First-principles data

r²SCAN+rVV10 shifted to the HSE06 gap gives C5H10N2O (Cc, no. 9) a refractive index (589 nm, 27° from c) of 1.55, a refractive index at 589 nm for light polarized along b of 1.64 and a real part of the refractive index at 589 nm with the electric field 42° off the a axis of 1.72.
r²SCAN shifted to the HSE06 gap gives LiLa2NpS6 (P21/c, no. 14) a real part of the refractive index at 589 nm with the electric field 18° off the a axis of 2.85, a principal refractive index at 589 nm (18° from b) of 2.91 and a refractive index (589 nm, 21° from c) of 3.09.